First-principles data

transition-state theory with Eckart tunneling on ωB97M-V//ωB97X-D3(BJ) predicts that the abstraction reaction Ta(CH3)3Cl2 + SiH3 → Ta(CH3)3Cl + SiH3Cl in the gas phase (remark: not checked against measurements; part of the path wasn't followed, so the barrier may be higher; overstated, as the saddle lies below the reactants; strong spin-orbit coupling is left out) has a log10(k_∞/cm³ molecule⁻¹ s⁻¹) at 100 °C of -10.0, a log10(k_∞/cm³ molecule⁻¹ s⁻¹) at 200 °C of -10.6, a log10(k_∞/cm³ molecule⁻¹ s⁻¹) at 300 °C of -11.0 and a log10(k_∞/cm³ molecule⁻¹ s⁻¹) at 400 °C of -11.2.

transition-state theory with Eckart tunneling on r²SCAN-D4//ωB97X-D3(BJ) predicts that the gas-phase proton-transfer reaction RhF6 + HI → RhF5I + HF (remark: the same calculation in ωB97M-V missed its lab check on rates; in ωB97M-V at 300 °C it's limited by collisions, so only an upper bound; needs a change of spin, so may be far slower; overstated, as the saddle lies below the reactants; a path in another spin may be far faster) has a log₁₀(k_∞/cm³ molecule⁻¹ s⁻¹) at 100 °C for the quartet pathway of -9.6, a log₁₀(k_∞/cm³ molecule⁻¹ s⁻¹) at 200 °C for the quartet pathway of -9.6, a log₁₀(k_∞/cm³ molecule⁻¹ s⁻¹) at 300 °C for the quartet pathway of -9.5 and a log₁₀(k_∞/cm³ molecule⁻¹ s⁻¹) at 400 °C for the quartet pathway of -9.5.

transition-state theory with Eckart tunneling on ωB97M-V//ωB97X-D3(BJ) gives the gas-phase protolysis Ir(MeCp)(chd) + HCOOH → Ir(HCOO)(chd) + MeCpH (MeCpH: 1-methylcyclopentadiene, chd: 1,3-cyclohexadiene) (remark: this method missed its lab check on rates) a log10(k_∞/cm³ molecule⁻¹ s⁻¹) at 100 °C of -34.6, a log10(k_∞/cm³ molecule⁻¹ s⁻¹) at 200 °C of -30.6, a log10(k_∞/cm³ molecule⁻¹ s⁻¹) at 300 °C of -27.9 and a log10(k_∞/cm³ molecule⁻¹ s⁻¹) at 400 °C of -26.0.

transition-state theory with Eckart tunneling on PBE0-D3(BJ)//ωB97X-D3(BJ) gives the gas-phase protolysis Rh(acac)3 + HCl → Rh(acac)2Cl + Hacac (Hacac: acetylacetone (enol), acac: acetylacetonate) (remark: the same calculation in ωB97M-V missed its lab check on rates) a log10(k_∞/cm³ molecule⁻¹ s⁻¹) at 100 °C of -26.4, a log10(k_∞/cm³ molecule⁻¹ s⁻¹) at 200 °C of -23.6, a log10(k_∞/cm³ molecule⁻¹ s⁻¹) at 300 °C of -21.7 and a log10(k_∞/cm³ molecule⁻¹ s⁻¹) at 400 °C of -20.4.

transition-state theory with Eckart tunneling on PBE0-D3(BJ)//ωB97X-D3(BJ) gives the reaction WF6(g) + SiH2Cl2(g) → W(SiHCl2)F5(g) + HF(g) (remark: not checked against measurements) a log10(k_∞/cm³ molecule⁻¹ s⁻¹) at 100 °C of -42.0, a log10(k_∞/cm³ molecule⁻¹ s⁻¹) at 200 °C of -36.2, a log10(k_∞/cm³ molecule⁻¹ s⁻¹) at 300 °C of -32.3 and a log10(k_∞/cm³ molecule⁻¹ s⁻¹) at 400 °C of -29.5.

transition-state theory with Eckart tunneling on PBE0-D3(BJ)//ωB97X-D3(BJ) predicts that the gas-phase reaction SiCl3(CH2CH2CH3) + Si(OH)(OSiH3)3 → SiCl2(OH)(CH2CH2CH3) + SiCl(OSiH3)3 (second reactant: a molecular model of a lone silanol; surface modeled: silica) (remark: not checked against measurements; part of the path wasn't followed, so the barrier may be higher; a lower saddle may exist) has a log10(k_∞/cm³ molecule⁻¹ s⁻¹) at 100 °C of -29.5, a log10(k_∞/cm³ molecule⁻¹ s⁻¹) at 200 °C of -27.0, a log10(k_∞/cm³ molecule⁻¹ s⁻¹) at 300 °C of -25.4 and a log10(k_∞/cm³ molecule⁻¹ s⁻¹) at 400 °C of -24.2.

transition-state theory with Eckart tunneling on PBE0-D3(BJ)//ωB97X-D3(BJ) predicts that the gas-phase reaction WF6 + cyclo[CH2SiH2CH2SiH2] → W(CH2SiH2CH2SiH2F)F5 (second reactant: a molecular model of a carbosilane ring of two Si; surface modeled: a low-k organosilicate) (remark: not checked against measurements) has a log10(k_∞/cm³ molecule⁻¹ s⁻¹) at 100 °C of -36.1, a log10(k_∞/cm³ molecule⁻¹ s⁻¹) at 200 °C of -31.6, a log10(k_∞/cm³ molecule⁻¹ s⁻¹) at 300 °C of -28.7 and a log10(k_∞/cm³ molecule⁻¹ s⁻¹) at 400 °C of -26.6.

transition-state theory with Eckart tunneling on PBE0-D3(BJ)//ωB97X-D3(BJ) gives the gas-phase protolysis Ru(EtCp)2 + CH3OH → Ru(CH3O)(EtCp) + EtCpH (EtCpH: 1-ethylcyclopentadiene) (remark: the same calculation in ωB97M-V missed its lab check on rates) a log10(k_∞/cm³ molecule⁻¹ s⁻¹) at 100 °C of -42.8, a log10(k_∞/cm³ molecule⁻¹ s⁻¹) at 200 °C of -35.6, a log10(k_∞/cm³ molecule⁻¹ s⁻¹) at 300 °C of -31.6 and a log10(k_∞/cm³ molecule⁻¹ s⁻¹) at 400 °C of -29.0.

transition-state theory with Eckart tunneling on PW6B95-D3(BJ)//ωB97X-D3(BJ) predicts that the gas-phase ligand exchange Ru(C2H5)Cp(CO)2 + AlCl3 → RuCpCl(CO)2 + Al(C2H5)Cl2 (remark: not checked against measurements) has a log10(k_∞/cm³ molecule⁻¹ s⁻¹) at 100 °C of -19.3, a log10(k_∞/cm³ molecule⁻¹ s⁻¹) at 200 °C of -18.5, a log10(k_∞/cm³ molecule⁻¹ s⁻¹) at 300 °C of -17.9 and a log10(k_∞/cm³ molecule⁻¹ s⁻¹) at 400 °C of -17.5.

transition-state theory with Eckart tunneling on PBE0-D3(BJ)//ωB97X-D3(BJ) predicts that the gas-phase ligand exchange Cu(P(CH3)3)(acac) + AlH3 → CuH(P(CH3)3) + AlH2(acac) (acac: acetylacetonate) (remark: not checked against measurements; in ωB97M-V at 300 °C it's limited by collisions, so only an upper bound; overstated, as the saddle lies below the reactants) has a log10(k_∞/cm³ molecule⁻¹ s⁻¹) at 100 °C of -9.4, a log10(k_∞/cm³ molecule⁻¹ s⁻¹) at 200 °C of -9.3, a log10(k_∞/cm³ molecule⁻¹ s⁻¹) at 300 °C of -9.3 and a log10(k_∞/cm³ molecule⁻¹ s⁻¹) at 400 °C of -9.2.

transition-state theory with Eckart tunneling on ωB97M-V//ωB97X-D3(BJ) predicts that the gas-phase oxidative addition WCp2 + CH3OH → WH(CH3O)Cp2 (remark: this method missed its lab check on rates; needs a change of spin, so may be far slower; may be far slower at low pressure; strong spin-orbit coupling is left out) has a singlet-channel log₁₀[k_∞(100 °C)/(cm³ molecule⁻¹ s⁻¹)] of -19.2, a singlet-channel log₁₀[k_∞(200 °C)/(cm³ molecule⁻¹ s⁻¹)] of -18.4, a singlet-channel log₁₀[k_∞(300 °C)/(cm³ molecule⁻¹ s⁻¹)] of -17.9 and a singlet-channel log₁₀[k_∞(400 °C)/(cm³ molecule⁻¹ s⁻¹)] of -17.4.

transition-state theory with Eckart tunneling on ωB97M-V//ωB97X-D3(BJ) gives the gas-phase oxygen atom transfer (OAT) reaction of CrO2Cl2 with CO forming CrOCl2 and CO2 (remark: this method missed its lab check on rates; spin-contaminated; needs a change of spin, so may be far slower) a singlet-channel log₁₀[k_∞(100 °C)/(cm³ molecule⁻¹ s⁻¹)] of -24.5, a singlet-channel log₁₀[k_∞(200 °C)/(cm³ molecule⁻¹ s⁻¹)] of -22.0, a singlet-channel log₁₀[k_∞(300 °C)/(cm³ molecule⁻¹ s⁻¹)] of -20.3 and a singlet-channel log₁₀[k_∞(400 °C)/(cm³ molecule⁻¹ s⁻¹)] of -19.1.

transition-state theory with Eckart tunneling on ωB97M-V//ωB97X-D3(BJ) gives the gas-phase reaction WF6 + Si(OCH3)(OSiH3)3 → W(OSi(OSiH3)3)F5 + CH3F (second reactant: a molecular model of a methoxy group; surface modeled: silica) (remark: not checked against measurements) a log10(k_∞/cm³ molecule⁻¹ s⁻¹) at 100 °C of -46.4, a log10(k_∞/cm³ molecule⁻¹ s⁻¹) at 200 °C of -40.0, a log10(k_∞/cm³ molecule⁻¹ s⁻¹) at 300 °C of -35.7 and a log10(k_∞/cm³ molecule⁻¹ s⁻¹) at 400 °C of -32.7.

transition-state theory with Eckart tunneling on PW6B95-D3(BJ)//ωB97X-D3(BJ) predicts that the reaction SnCl4(g) + SiHCl3(g) → Sn(SiCl3)Cl3(g) + HCl(g) (remark: not checked against measurements) has a log10(k_∞/cm³ molecule⁻¹ s⁻¹) at 100 °C of -43.2, a log10(k_∞/cm³ molecule⁻¹ s⁻¹) at 200 °C of -37.2, a log10(k_∞/cm³ molecule⁻¹ s⁻¹) at 300 °C of -33.2 and a log10(k_∞/cm³ molecule⁻¹ s⁻¹) at 400 °C of -30.4.

transition-state theory with Eckart tunneling on r²SCAN-D4//ωB97X-D3(BJ) predicts that the abstraction reaction BCl3 + SiH3 → BCl2 + SiH3Cl in the gas phase has a log10(k_∞/cm³ molecule⁻¹ s⁻¹) at 100 °C of -18.3, a log10(k_∞/cm³ molecule⁻¹ s⁻¹) at 200 °C of -17.2, a log10(k_∞/cm³ molecule⁻¹ s⁻¹) at 300 °C of -16.5 and a log10(k_∞/cm³ molecule⁻¹ s⁻¹) at 400 °C of -15.9.

transition-state theory with Eckart tunneling on PBE0-D3(BJ)//ωB97X-D3(BJ) gives the gas-phase protolysis Ir(acac)(CO)2 + HI → IrI(CO)2 + Hacac (Hacac: acetylacetone (enol), acac: acetylacetonate) (remark: the same calculation in ωB97M-V missed its lab check on rates) a log10(k_∞/cm³ molecule⁻¹ s⁻¹) at 100 °C of -20.5, a log10(k_∞/cm³ molecule⁻¹ s⁻¹) at 200 °C of -19.0, a log10(k_∞/cm³ molecule⁻¹ s⁻¹) at 300 °C of -18.0 and a log10(k_∞/cm³ molecule⁻¹ s⁻¹) at 400 °C of -17.3.

transition-state theory with Eckart tunneling on PW6B95-D3(BJ)//ωB97X-D3(BJ) predicts that the gas-phase protolysis Ni(CH2CHCH2)2 + N2H4 → Ni(CH2CHCH2)(NH2NH) + CH3CHCH2 (remark: the same calculation in ωB97M-V missed its lab check on rates) has a log10(k_∞/cm³ molecule⁻¹ s⁻¹) at 100 °C of -23.8, a log10(k_∞/cm³ molecule⁻¹ s⁻¹) at 200 °C of -21.8, a log10(k_∞/cm³ molecule⁻¹ s⁻¹) at 300 °C of -20.5 and a log10(k_∞/cm³ molecule⁻¹ s⁻¹) at 400 °C of -19.5.

transition-state theory with Eckart tunneling on PBE0-D3(BJ)//ωB97X-D3(BJ) predicts that gas-phase ligand exchange between SiCl4 and SiH3N(CH3)2 to form SiCl3N(CH3)2 and SiH3Cl (remark: not checked against measurements; part of the path wasn't followed, so the barrier may be higher) has a log10(k_∞/cm³ molecule⁻¹ s⁻¹) at 100 °C of -25.3, a log10(k_∞/cm³ molecule⁻¹ s⁻¹) at 200 °C of -23.3, a log10(k_∞/cm³ molecule⁻¹ s⁻¹) at 300 °C of -22.0 and a log10(k_∞/cm³ molecule⁻¹ s⁻¹) at 400 °C of -21.0.

transition-state theory with Eckart tunneling on PW6B95-D3(BJ)//ωB97X-D3(BJ) gives the gas-phase reaction MoO2Br2 + C6H5OH → MoO2(OC6H5)Br + HBr (second reactant: a molecular model of a phenolic hydroxyl; surface modeled: an oxidised carbon mask, or a resist) (remark: not checked against measurements) a log10(k_∞/cm³ molecule⁻¹ s⁻¹) at 100 °C of -22.6, a log10(k_∞/cm³ molecule⁻¹ s⁻¹) at 200 °C of -21.1, a log10(k_∞/cm³ molecule⁻¹ s⁻¹) at 300 °C of -20.1 and a log10(k_∞/cm³ molecule⁻¹ s⁻¹) at 400 °C of -19.4.

transition-state theory with Eckart tunneling on r²SCAN-D4//ωB97X-D3(BJ) gives the abstraction MoO2F2(g) + H(g) → MoO2F(g) + HF(g) (remark: not checked against measurements) a log10(k_∞/cm³ molecule⁻¹ s⁻¹) at 100 °C of -16.7, a log10(k_∞/cm³ molecule⁻¹ s⁻¹) at 200 °C of -15.4, a log10(k_∞/cm³ molecule⁻¹ s⁻¹) at 300 °C of -14.6 and a log10(k_∞/cm³ molecule⁻¹ s⁻¹) at 400 °C of -14.0.

transition-state theory with Eckart tunneling on PBE0-D3(BJ)//ωB97X-D3(BJ) gives the gas-phase reaction NH3 + cyclo[CH2SiH2CH2SiH2] → CH3SiH2CH2SiH2NH2 (second reactant: a molecular model of a carbosilane ring of two Si; surface modeled: a low-k organosilicate) (remark: not checked against measurements) a log10(k_∞/cm³ molecule⁻¹ s⁻¹) at 100 °C of -30.9, a log10(k_∞/cm³ molecule⁻¹ s⁻¹) at 200 °C of -27.2, a log10(k_∞/cm³ molecule⁻¹ s⁻¹) at 300 °C of -24.7 and a log10(k_∞/cm³ molecule⁻¹ s⁻¹) at 400 °C of -22.9.

transition-state theory with Eckart tunneling on r²SCAN-D4//ωB97X-D3(BJ) predicts that the formation of CuH(NH2)Cl from CuCl and NH3 by gas-phase oxidative addition (remark: the same calculation in ωB97M-V missed its lab check on rates; needs a change of spin, so may be far slower; may be far slower at low pressure; the pair may be trapped as a complex; a path in another spin may be far faster) has a log10 of the high-pressure-limit rate constant (cm³ molecule⁻¹ s⁻¹) for the triplet pathway at 100 °C of -38.5, a log10 of the high-pressure-limit rate constant (cm³ molecule⁻¹ s⁻¹) for the triplet pathway at 200 °C of -33.1, a log10 of the high-pressure-limit rate constant (cm³ molecule⁻¹ s⁻¹) for the triplet pathway at 300 °C of -29.3 and a log10 of the high-pressure-limit rate constant (cm³ molecule⁻¹ s⁻¹) for the triplet pathway at 400 °C of -26.7.

transition-state theory with Eckart tunneling on r²SCAN-D4//ωB97X-D3(BJ) predicts that the reaction RhCl(PF3)2(g) + SiH4(g) → Rh(SiH3)(PF3)2(g) + HCl(g) (remark: not checked against measurements) has a log10(k_∞/cm³ molecule⁻¹ s⁻¹) at 100 °C of -15.8, a log10(k_∞/cm³ molecule⁻¹ s⁻¹) at 200 °C of -14.3, a log10(k_∞/cm³ molecule⁻¹ s⁻¹) at 300 °C of -13.6 and a log10(k_∞/cm³ molecule⁻¹ s⁻¹) at 400 °C of -13.3.

transition-state theory with Eckart tunneling on CCSD(T)//ωB97X-D3(BJ) predicts that the abstraction reaction TiF4 + SiCl3 → TiF3 + SiCl3F in the gas phase (remark: not checked against measurements; its basis overbinds saddles with such heavy atoms, so the barrier is probably too low) has a log10(k_∞/cm³ molecule⁻¹ s⁻¹) at 100 °C of -19.8, a log10(k_∞/cm³ molecule⁻¹ s⁻¹) at 200 °C of -18.6, a log10(k_∞/cm³ molecule⁻¹ s⁻¹) at 300 °C of -17.8 and a log10(k_∞/cm³ molecule⁻¹ s⁻¹) at 400 °C of -17.2.